Calculated properties

CRe$_{2}$ (10$\bar{1}$1) [#194]; r2SCAN; surface energy per unit area: 3.84 J/m²
CaNb$_{2}$O$_{4}$ [#57]; r2SCAN; ε$_{inf}$: 7.91; minimum optical phonon frequency at q = 0: 48 1/cm; ω$_{max}$(Γ) with LO–TO splitting: 716 1/cm; mean wavenumber of the polar vibrational modes: 285 1/cm
LaMgO$_{6}$SrTa (100) [#4]; r2SCAN; surface energy per unit area: 1.38 J/m²
ZrFe3 [P63/mmc]; r2SCAN; maximum magnetic moment on an individual atom: 2.68 μB; saturation magnetization: 1.23 T; absolute spin polarisation at the Fermi level: 3 %; energy of the lowest non-ferromagnetic order relative to the ferromagnetic state: 195 meV per magnetic atom
Al$_{3}$Cs$_{2}$F$_{12}$Li [#166]; r2SCAN; formation energy per atom: -3.68 eV/atom
Fe$_{16}$Si$_{7}$Zr$_{6}$ [#139]; r2SCAN; density ρ: 6.88 g/cm3; decomposition energy (negative if stable): 66 meV/atom; cohesive energy: 5.29 eV/atom; Fermi-level density of states: 0.78 per eV per atom
corundum-type In2O3 [R-3c], (01-12) surface; r2SCAN; ionization potential (IP): 6.17 eV; vs measured: In2O3 (Ia-3): ionisation energy 8.15 eV
ilmenite-type ZnSnO3 [R-3], temperature: 300, mass of: Zn, mass: 24.3; Boltzmann equation in the hybrid HSE06, with Zn's mass set to 24.3; proportion of lattice thermal conductivity due to interband phonon tunnelling at 300 K (Boltzmann transport, HSE06, modified mass for one element): 4.78 %; 4ph share of the total scattering rate of heat-carrying phonons at 300 K (HSE06 phonon BTE, mass substitution on one element): 15.1 %; Λ$_{50}$% of κ$_{L}$ accumulation (300 K, BTE, HSE06, one element's mass changed): 52.0 nm; κ$_{lat}$(300 K) along the a axis from the BTE with HSE06 force constants and mass substitution on one element: 9.29 W m-1 K-1; BTE-calculated LTC along the b axis at 300 K using the HSE06 hybrid functional with one element assigned a different mass: 9.29 W m-1 K-1; c-axis lattice thermal conductivity κ$_{l}$ at T = 300 K from Boltzmann transport with the HSE06 hybrid functional and a modified mass for one element: 6.37 W m-1 K-1
olivine-type sodium fluoroberyllate; r²SCAN+rVV10; formation energy per atom: -3.27 eV/atom
BiPbSbZn [#160]; r²SCAN+rVV10; magnetic moment: 0.00 μB/atom
InGeTe2 [R-3m]; r²SCAN+rVV10, from the Fermi surface; average plasma frequency: 5.09 eV
AsNb$_{3}$ (130) [#86]; r2SCAN; workfunction: 3.74 eV
YHf2N3 [P-3m1]; the Boltzmann equation for a metal (on r²SCAN's electron-phonon coupling, with PBEsol's spin-orbit correction); electron MFP at 300 K (r²SCAN, incl. SOC correction if any): 6.9 nm; electron-phonon resistivity ρ$_{e}$-ph at T = 300 K: 15.62 uOhm cm; electrical resistivity of a square nanowire 8 nm wide at 300 K (r2SCAN, with any SOC correction): 28.5 uOhm cm; r2SCAN Drude scattering time τ of electrons at 300 K, including any SOC correction: 6.8 fs; ρ$_{max}$/ρ$_{min}$ over directions (r2SCAN, SOC-corrected where applicable): 1.05; phonon-limited resistivity at 300 K along the most conductive direction (r2SCAN, with any spin-orbit correction): 15.11 uOhm cm
CsIn$_{3}$O$_{5}$ [#62]; r2SCAN; CBM In(s) fraction: 39.5 %
A15 AuV$_{3}$ (111); r2SCAN; workfunction: 4.05 eV
NPtTi$_{2}$ [#63]; r²SCAN, from the Fermi surface; average plasma frequency: 3.65 eV